DFT results

| crystal | symmetry | method | 450 nm reflectance [%] | 550 nm reflectance [%] | 633 nm reflectance [%] | 650 nm reflectance [%] |
|---|---|---|---|---|---|---|
| orthorhombic YCoRu | Imma | r2SCAN meta-GGA | 57 | 62 | 63 | 64 |